DFT results

With HSE, we obtain for Bi substituting for Cd in CdSe (Fm-3m) (1 in 16) (remark: doubtful) a substitutional energy of 0.51 eV. With MACE-MPA-0 (machine-learned potential), we obtain for gold replacing cobalt (Au(Co)) in tetragonal dicobalt boride (I4/mcm) (1/16 substitution) a substitutional energy of 2.00 eV.